{"formula": "SnGe4SiN8", "sg": "Pm", "case": "+1.8% shear strain between [100] and [010]", "xc": "mBJ", "electron effective mass m* [m0]": 0.32}
{"formula": "ZnInPS", "sg": "R3m, no. 160", "xc": "r2SCAN", "electron effective mass m* [m0]": 0.15}
{"formula": "Cd2ZnHgTe4", "sg": "Pmm2, no. 25", "xc": "r2SCAN", "electron effective mass m* [m0]": 0.07}
{"formula": "C3Br5AuClN", "sg": "P21/m, no. 11", "xc": "MS-B86bl", "remark": "doubtful: the cell's symmetry or starting geometry may have kept it from a lower structure", "electron effective mass m* [m0]": 1.59}
{"formula": "C6H14N8NiO2", "sg": "P21/c", "case": "at 2 GPa", "xc": "mTASK", "electron effective mass m* [m0]": 1.90}
{"formula": "AgNaMnTe2", "sg": "F222, no. 22", "xc": "r2SCAN", "remark": "doubtful", "electron effective mass m* [m0]": 0.66}
{"formula": "H3PO4", "sg": "Cm, no. 8", "case": "at p = 4 GPa", "xc": "HSE06+D3", "electron effective mass m* [m0]": 0.49}
{"formula": "MgHgS2", "sg": "C2/c, no. 15", "xc": "SCAN+rVV10", "remark": "doubtful", "electron effective mass m* [m0]": 0.31}
{"formula": "Hf2ZrTiO8", "sg": "C2/m, no. 12", "case": "+1.5% equibiaxial strain in (001), other strain components zero", "xc": "r2SCAN", "remark": "doubtful", "electron effective mass m* [m0]": 1.28}
{"formula": "α-nitrogen (N)", "xc": "rev-vdW-DF2", "remark": "doubtful: the pseudopotential, basis or grid may have caused an error", "electron effective mass m* [m0]": 1.79}
{"formula": "LaHfNO2", "sg": "Pmma, no. 51", "case": "at p = 2.5 GPa", "xc": "PBEsol", "electron effective mass m* [m0]": 0.51}
{"formula": "ZrMoWO8", "sg": "Cm, no. 8", "case": "-0.75% [010] uniaxial strain", "xc": "GLLB-SC", "electron effective mass m* [m0]": 1.27}
{"formula": "Rb2ZnCl2Br2", "sg": "I4/mmm, no. 139", "xc": "r2SCAN", "electron effective mass m* [m0]": 0.48}
{"formula": "RbNa2Tl3I6", "sg": "C2/m", "xc": "r2SCAN", "electron effective mass m* [m0]": 0.43}
{"formula": "SnHgZn2Te2Se2", "sg": "P1, no. 1", "xc": "HSE06", "remark": "doubtful", "electron effective mass m* [m0]": 0.48}
{"formula": "C30H20", "sg": "P-1", "case": "at 2 GPa", "xc": "r2SCAN+D3(BJ)", "remark": "doubtful: the cell isn't fully relaxed", "electron effective mass m* [m0]": 2.50}